Within HSE, CuNb$_2$Sb$_3$ [P$\bar{4}$m2, No. 115] (+0.75% uniaxial strain along [001]) (remark: without LO-TO splitting) is found to have a highest Γ-point phonon frequency of 226 cm^-1.